{"compound": "scandium cobalt aluminum silicide (ScCoAlSi)", "space_group": "Cmc2_1", "method": "DFT-r2SCAN", "r2SCAN resistivity of a square wire of width 8 nm at room temperature [μΩ-cm]": 22.3}
{"compound": "lithium zirconium nitride (LiZr3N4)", "space_group": "Pm-3m", "method": "DFT-r2SCAN", "r2SCAN resistivity of a square wire of width 8 nm at room temperature [μΩ-cm]": 30.5}
{"compound": "Ta-Nb-Al compound TaNb6Al", "space_group": "R-3m", "method": "DFT-r2SCAN", "r2SCAN resistivity of a square wire of width 8 nm at room temperature [μΩ-cm]": 48.7}
{"compound": "Li-Nb-Ga compound LiNbGa2", "space_group": "P4/mmm", "method": "DFT-r2SCAN", "r2SCAN resistivity of a square wire of width 8 nm at room temperature [μΩ-cm]": 25.4}
{"compound": "Ti4HfB4C3", "space_group": "P-3m1", "method": "DFT-r2SCAN", "r2SCAN resistivity of a square wire of width 8 nm at room temperature [μΩ-cm]": 38.0}
{"compound": "Ti2B2C", "space_group": "R-3m", "method": "DFT-r2SCAN", "r2SCAN resistivity of a square wire of width 8 nm at room temperature [μΩ-cm]": 37.1}
{"compound": "Li-Pt-Al compound LiPtAl2", "space_group": "Fm-3m", "method": "DFT-r2SCAN", "r2SCAN resistivity of a square wire of width 8 nm at room temperature [μΩ-cm]": 17.5}
{"compound": "copper tin antimonide (Cu3Sn2Sb)", "space_group": "P6_3/mmc", "method": "DFT-r2SCAN", "r2SCAN resistivity of a square wire of width 8 nm at room temperature [μΩ-cm]": 20.4}
{"compound": "lithium aluminum silicide (Li6Al2Si)", "space_group": "P-3m1", "method": "DFT-r2SCAN", "r2SCAN resistivity of a square wire of width 8 nm at room temperature [μΩ-cm]": 33.6, "phonon-limited mass resistivity at room temperature [μΩ cm g/cm³]": 32.7}
{"compound": "Y2Cu9Zn8", "space_group": "R-3m", "method": "DFT-r2SCAN", "r2SCAN resistivity of a square wire of width 8 nm at room temperature [μΩ-cm]": 32.9}
{"compound": "LuHfN2", "space_group": "P4/mmm", "method": "DFT-r2SCAN", "r2SCAN resistivity of a square wire of width 8 nm at room temperature [μΩ-cm]": 22.2}
{"compound": "calcium nickel copper phosphide (CaNiCuP2)", "space_group": "I-4m2", "method": "DFT-r2SCAN", "r2SCAN resistivity of a square wire of width 8 nm at room temperature [μΩ-cm]": 31.7}
{"compound": "ordered Zr4B6Se0.5S0.5", "space_group": "P-6m2", "method": "DFT-r2SCAN", "r2SCAN resistivity of a square wire of width 8 nm at room temperature [μΩ-cm]": 29.2}
{"compound": "zirconium niobium carbide (ZrNb2C3)", "space_group": "I4/mmm", "method": "DFT-r2SCAN", "r2SCAN resistivity of a square wire of width 8 nm at room temperature [μΩ-cm]": 27.5}
{"compound": "Hf2BTe MAX phase", "method": "DFT-r2SCAN", "r2SCAN resistivity of a square wire of width 8 nm at room temperature [μΩ-cm]": 41.2}
{"compound": "Ti6B2C3O2", "space_group": "R-3m", "method": "DFT-r2SCAN", "r2SCAN resistivity of a square wire of width 8 nm at room temperature [μΩ-cm]": 26.3}
{"compound": "CrOs3B8", "space_group": "P63/mmc", "method": "DFT-r2SCAN", "r2SCAN resistivity of a square wire of width 8 nm at room temperature [μΩ-cm]": 10.1}
{"compound": "calcium nickel arsenide (CaNi2As2)", "space_group": "I4/mmm", "method": "DFT-r2SCAN", "r2SCAN resistivity of a square wire of width 8 nm at room temperature [μΩ-cm]": 25.5}
{"compound": "Sc-Pd-Zn compound ScPdZn", "space_group": "Cmcm", "method": "DFT-r2SCAN", "r2SCAN resistivity of a square wire of width 8 nm at room temperature [μΩ-cm]": 23.1}
{"compound": "Li-Pd-Au compound Li2PdAu", "space_group": "P4/mmm", "method": "DFT-r2SCAN", "r2SCAN resistivity of a square wire of width 8 nm at room temperature [μΩ-cm]": 15.9}
{"compound": "magnesium nickel germanide (MgNiGe)", "space_group": "P4/nmm", "method": "DFT-r2SCAN", "r2SCAN resistivity of a square wire of width 8 nm at room temperature [μΩ-cm]": 25.6}
{"compound": "Ti-Ta-Bi compound TiTaBi2", "space_group": "P4mm", "method": "DFT-r2SCAN", "r2SCAN resistivity of a square wire of width 8 nm at room temperature [μΩ-cm]": 21.5}
{"compound": "Sc-Mg-Ir compound ScMgIr2", "space_group": "Fm-3m", "method": "DFT-r2SCAN", "r2SCAN resistivity of a square wire of width 8 nm at room temperature [μΩ-cm]": 7.0}
{"compound": "sodium barium tantalum oxide (Na3BaTa4O12)", "space_group": "Im-3", "method": "DFT-r2SCAN", "r2SCAN resistivity of a square wire of width 8 nm at room temperature [μΩ-cm]": 55.9}
{"compound": "indium hafnium oxide (In7HfO12)", "space_group": "R-3", "method": "DFT-r2SCAN", "r2SCAN resistivity of a square wire of width 8 nm at room temperature [μΩ-cm]": 79.1}
{"compound": "Sc-Cu-Al compound ScCuAl4", "space_group": "I4/mmm", "method": "DFT-r2SCAN", "r2SCAN resistivity of a square wire of width 8 nm at room temperature [μΩ-cm]": 23.5}
{"compound": "Ca2LiC12As", "space_group": "P-3m1", "method": "DFT-r2SCAN", "r2SCAN resistivity of a square wire of width 8 nm at room temperature [μΩ-cm]": 14.3}
{"compound": "scandium aluminum germanide (Sc3Al8Ge)", "space_group": "Pmmm", "method": "DFT-r2SCAN", "r2SCAN resistivity of a square wire of width 8 nm at room temperature [μΩ-cm]": 29.2}
{"compound": "potassium cobalt aluminum silicide (KCo2Al8Si)", "space_group": "Cmmm", "method": "DFT-r2SCAN", "r2SCAN resistivity of a square wire of width 8 nm at room temperature [μΩ-cm]": 22.7}
{"compound": "Pt-Be-Al compound PtBe4Al", "space_group": "F-43m", "method": "DFT-r2SCAN", "r2SCAN resistivity of a square wire of width 8 nm at room temperature [μΩ-cm]": 35.7}
{"compound": "vanadium boride (V3B4)", "space_group": "P-4m2", "method": "DFT-r2SCAN", "r2SCAN resistivity of a square wire of width 8 nm at room temperature [μΩ-cm]": 24.5}
{"compound": "Hf3RuOs2", "space_group": "P-3m1", "method": "DFT-r2SCAN", "r2SCAN resistivity of a square wire of width 8 nm at room temperature [μΩ-cm]": 36.2}